trigonal NbZrCGe (space group P-3m1, no. 164), neutral point defect Ge_Nb, 32 atoms/cell / r²SCAN-L / D(E) averaged from about 0.4 eV below to about 0.4 eV above EF 0.409 states/eV per atom
rhombohedral IrRuMo3W3 (space group R3, no. 146), point defect Pt_Ir, sublattice concentration 1/4 / hybrid DFT (HSE06) (remark: doubtful: it includes the strain energy of another functional's geometry) / ΔE_sub 0.16 eV
BaZnSn2 (space group Cmcm), (001) surface, 4.7 Å film / DFT (r2SCAN) / surface formation energy 0.61 J/m^2
L12 SnPt3 (space group Pm-3m, no. 221), point defect Ge_Pt, sublattice concentration 1/24 / PET-OMat-S (machine-learned potential) / ΔE_sub 1.05 eV
HfMoSi4 (space group P4/mmm) / DFT (r2SCAN) / calculated energy gap 0.00 eV
tetragonal Ta2ZrSi2 (space group P4/mbm, no. 127), point defect W_Zr, sublattice concentration 1/6 / optB88-vdW / D(E) averaged from about 0.4 eV below to about 0.4 eV above EF 0.437 states/eV per atom
hexagonal Pd3Ca2Sb (space group P63/mmc, no. 194), (10-10) surface, 9.7 Å thick / hybrid DFT (HSE06) (remark: doubtful: it includes the strain energy of another functional's geometry) / surface formation energy 0.92 J/m^2
ZrPd6Zn (space group P4/mmm), neutral Zn vacancy, 32-atom cell / optPBE-vdW / D(E) averaged from about 0.4 eV below to about 0.4 eV above EF 0.706 states/eV per atom
monoclinic PtZrSnSTe4Se (space group Cm, no. 8) / DFT (r2SCAN) (remark: doubtful: the gap is so narrow that the bands may be inverted) / directional harmonic mean hole mass ⟨1/mh*⟩⁻¹ 0.249 m_0
YPdAs (space group P31m), Ge substituting for As (next to 3 Pd and 6 Y), 1 in 9 / hybrid DFT (HSE06) (remark: doubtful: it includes the strain energy of another functional's geometry) / ΔE_sub 1.03 eV
trigonal Pt7Rh4Ru (space group P-3m1, no. 164), point defect Cu_Pt (site 1 of 4), dopant: Cu, 14.3% / r²SCAN+rVV10 / D(E) averaged from about 0.4 eV below to about 0.4 eV above EF 1.390 states/eV per atom
tetragonal PtCo2Rh (space group I-4m2, no. 119) / DFT (PBEsol) / E_form 0.01 eV/atom
monoclinic Sn7Fe2La3 (space group P2/m, no. 10), point defect Y_La (next to 4 Fe and 10 Sn), sublattice concentration 1/6 / hybrid DFT (HSE06) (remark: doubtful: it includes the strain energy of another functional's geometry) / ΔE_sub 0.79 eV
monoclinic Ge6SnSi3C6 (space group Pm, no. 6) / DFT (PBEsol) / ΔH_mix relative to Ge3Si2C3 (Fmm2) and Ge3Sn2C3 (Fmm2) 8.724 meV/atom
hexagonal BiPd2 (space group P-62m, no. 189), (10-10) surface, 6.7 Å thick / HSEsol / calculated energy gap 0.00 eV; vs measured: bulk BiPd2 (B8_1, P63/mmc): band gap = 0 eV (a metal, no gap)
AlScO3 perovskite (space group Pnma, no. 62), point defect Fe_Al, sublattice concentration 1/8 / r²SCAN+rVV10 / net magnetic moment of the simulation cell (spin only) 5 Bohr magnetons / largest on-site spin moment 4.101 Bohr magnetons
triclinic Zr7As4 (space group P-1, no. 2), point defect P_As (site 4 of 4), sublattice concentration 1/16 / DFT (r2SCAN) / D(E) averaged from about 0.4 eV below to about 0.4 eV above EF 0.629 states/eV per atom
orthorhombic AgPt5 (space group Cmmm, no. 65) / BEEF-vdW / D(E) averaged from about 0.2 eV below to about 0.2 eV above EF 1.121 states/eV per atom
tetragonal UAsTe (space group P4/nmm, no. 129), (100) surface, 8.1 Å thick / PBEsol+SOC / work function φ 4.27 eV
monoclinic Al2Co4SiGe3 (space group Cm, no. 8) / PET-OMat-S (machine-learned potential) / shear sound speed (polycrystalline) 3.251 km s⁻¹ / θD from elastic constants 455.1 K
Ti3C2Si (space group P63/mmc), Mo substituting for Si, 1 in 8 / DFT (PBEsol) / D(E) averaged from about 0.4 eV below to about 0.4 eV above EF 0.349 states/eV per atom
tetragonal Sn2AlLa9 (space group P4/mmm, no. 123), neutral point defect V_La (site 2 of 4), 24 atoms/cell / MS-PBEl / D(E) averaged from about 0.4 eV below to about 0.4 eV above EF 1.168 states/eV per atom
orthorhombic NiMg3O4 (space group Cmmm, no. 65) / hybrid DFT (HSE06) / E_form -2.48 eV/atom
HfZrSnN (space group P-6m2) / DFT (r2SCAN) / D(E) averaged from about 0.4 eV below to about 0.4 eV above EF 0.423 states/eV per atom